Computed values

[ωB97M-V//r2SCAN+rVV10] CO adsorbed on amorphous SiO2 with 4.1 OH per nm², coverage 0.69 per nm², intact (remark: the same calculation in r2SCAN+rVV10 missed its lab check; one small patch, and a learned potential made the glass; the surface is metastable, as it has a lower form): energy of adsorption, negative when adsorption is favorable = -0.31 eV